First-principles data

At the GFN1-xTB (tight binding) level, InGa5P3As3 in Cm shows a bulk modulus of 65 GPa.

According to PET-OMAD-S (machine-learned potential), monoclinic Ti2W3 in #12 has a bulk modulus of 204 GPa.